We ran PBEsol ΔSCF on r2SCAN+rVV10 geometries on a Si atom (in a molecule with no bond to the surface; bonded to N and 3 C) of intact adsorbed trimethyl(pyrrolidino)silane on amorphous SiO₂ with 4.1 OH groups/nm² (adsorbed at a surface density of 0.69 × 10¹⁴ per cm²) (remark: its lab check passed, but had no case like this; one small patch, and a learned potential made the glass; the surface is metastable, as it has a lower form; at best metastable, as a reacted form is lower) and found that its BE(Si 2p3/2) relative to E_vac of the surface prior to adsorption (single-line experimental calibration) is 106.34 eV and its Si 2p3/2 binding energy shift relative to the substrate peak is -2.25 eV.
When a surface Si atom (bonded to 3 Si, and to Si of the adsorbate; 0.1 Å above the adsorbate-free surface's top heavy atom) beside the adsorbed product of the step Si-H* + SiH(NMe2)3 → Si-SiH(NMe2)2* + HNMe2 on H-terminated Si(100)-(2×1) (one H per dimer atom) (adsorbed at a surface density of 0.85 × 10¹⁴ per cm²) is calculated with PBEsol ΔSCF on r2SCAN+rVV10 geometries (remark: its lab check passed, but had no case like this; the product may have lower forms), the BE(Si 2p3/2) relative to E_vac of the surface prior to adsorption (single-line experimental calibration) is 103.96 eV and the Si 2p3/2 binding energy shift relative to the substrate peak is -0.03 eV.
We ran PBEsol ΔSCF on r2SCAN+rVV10 geometries on a surface Si atom (bonded to 3 Co, and to C of the adsorbate; 0.2 Å above the adsorbate-free surface's top heavy atom) beside intact adsorbed CF on Si-terminated bare CoSi₂(111) surface (outermost trilayer Si-Co-Si) (adsorbed at a surface density of 0.91 × 10¹⁴ per cm²) (remark: its lab check passed, but had no case like this; at best metastable, as a reacted form is lower; a bond of the surface opens) and found that its Fermi-referenced Si 2p3/2 XPS binding energy calibrated to a single measured peak is 99.33 eV and its Si 2p3/2 binding energy shift relative to the substrate peak is -0.25 eV.
We ran PBEsol ΔSCF on r2SCAN+rVV10 geometries on a Si atom (in SiH2; bonded to 2 H, and to 2 N of the surface) of the adsorbed product of the step N-H* + N-SiH3* → (N)2SiH2* + H2 (earlier: SiH3(NiPr2) binds at N-H and loses NiPr2 as HNiPr2) on β-Si₃N₄(0001) (6.0 NH₂/nm², 6.0 NH/nm²) (adsorbed at a surface density of 0.67 × 10¹⁴ per cm²) (remark: its lab check passed, but had no case like this; the product may have lower forms) and found that its BE(Si 2p3/2) relative to E_vac of the surface prior to adsorption (single-line experimental calibration) is 104.60 eV and its Si 2p3/2 binding energy shift relative to the substrate peak is 0.05 eV.